Computed values

Q: What does rev-vdW-DF2 give for CoCl adsorbed on the C2H5-precovered (5.5 nm⁻²), Al/Co-terminated CoAl(110) surface (lateral cell area: 0.91 nm²) (remark: the program warned about an electronic state; the search may have missed a lower arrangement of the layer)?
A: The shortest Co–Al bond length between adsorbate and surface is 2.29 Å, the nearest-neighbor distance from adsorbate Co to surface Co is 2.50 Å, the shortest Cl–Co bond length between adsorbate and surface is 2.36 Å and the Co–Cl bond length in the adsorbate is 2.18 Å.